crystal	symmetry	method	result
Cr₄Pd	I4/mmm, tetragonal	r2SCAN+rVV10	site magnetic moment (max.) 2.95 μ_B; magnetisation μ_0M 0.00 T; absolute value of the spin polarization at E_F 0.00 %
Ta₇C	C2/m, monoclinic	r2SCAN meta-GGA	ΔE_f -0.22 eV per atom
ScNb(BO₃)₂	R3̄, rhombohedral	r2SCAN meta-GGA	volume per atom 10.2 Å³/atom
Li₂Ca₂NdLuF₁₂	P3, trigonal	r2SCAN0	mass per unit volume 5.18 g/cc; energy above the convex hull of competing phases 36 meV per atom